First-principles data

DFT (PBEsol) run on intermetallic Ag2AuSn (#156), +1.5% biaxial strain in the (0001) plane, other dimensions held (remark: doubtful) finished: density of electronic states g(E) within roughly 0.2 eV on either side of the Fermi level = 0.315 states/eV per atom